{"compound": "beta-NaFeO2-type magnesium silicon nitride", "method": "r²SCAN, of the electrons alone, at long wavelengths", "index of refraction (n)": 2.019, "birefringence Δn": 0.030}
{"compound": "Ca2HgF6", "space_group": "Immm", "system": "temperature: 300", "method": "Boltzmann equation in PET-MAD, on a structure that the potential relaxed and DFT didn't", "mean LTC at 300 K (phonon Boltzmann equation, machine-learned force field) [W/mK]": 2.99, "lattice thermal conductivity along the most conductive direction at 300 K from the Boltzmann transport equation with a machine-learned potential [W/mK]": 3.37, "phonon thermal conductivity κ_ph in the direction where it is lowest, from the Boltzmann equation with an ML potential at 300 K [W/mK]": 2.55, "max-to-min anisotropy ratio of the phonon thermal conductivity at 300 K from BTE calculations with a machine-learned force field": 1.32, "MLIP-BTE average κ_lat at 300 K with no isotope scattering [W/mK]": 3.00, "mode-averaged relative phonon linewidth ⟨Γ/ω⟩ (MLFF + BTE, 300 K) [%]": 5.7}
{"compound": "orthorhombic ordered K0.5Li0.5AuI2", "space_group": "I222, no. 23", "method": "r²SCAN+rVV10", "calculated bandgap energy [eV]": 2.18}
{"compound": "orthorhombic K2OsONI5", "space_group": "Pnma, no. 62", "method": "r²SCAN+rVV10", "enthalpy of formation [eV/atom]": -0.79}
{"compound": "rhombohedral SrGaAsO", "space_group": "R3m, no. 160", "method": "HSE06", "calculated smallest direct band-gap energy E_g,dir [eV]": 2.04}
{"compound": "Rb3Ta2AsS11", "space_group": "Cc", "method": "r2SCAN", "high-frequency dielectric constant ε_∞ (r2SCAN)": 4.90}
{"compound": "monoclinic NaAsSe2", "space_group": "Pm, no. 6", "method": "a fit to the RPA's screening (on r²SCAN's bands)", "range-separation parameter [Å⁻¹]": 1.13}
{"compound": "hexagonal sodium peroxide", "space_group": "P-62m, no. 189", "method": "r²SCAN+rVV10", "frequency of the lowest-lying optical mode [cm⁻¹]": 169, "frequency of the highest optical mode at the Γ point (LO–TO splitting included) [cm⁻¹]": 866, "frequency ω for in-phase motion of sodium and its periodic copies [cm⁻¹]": 238}
{"compound": "TiNb", "space_group": "Pm-3m", "method": "r2SCAN", "ρ [g/cm^3]": 6.60, "cohesive energy [eV/atom]": 5.47, "DOS at E_F [per eV per atom]": 1.33}
{"compound": "rhombohedral Li7TaO6", "space_group": "R3, no. 146", "method": "r2SCAN", "static dielectric constant": 12.3}
{"compound": "Ti2MoRu", "space_group": "Fm-3m", "method": "r2SCAN", "magnetization M [μB per atom]": 0.00}
{"compound": "P-copper tungsten sulfide", "method": "HSE06", "calculated smallest direct band-gap energy E_g,dir [eV]": 2.66}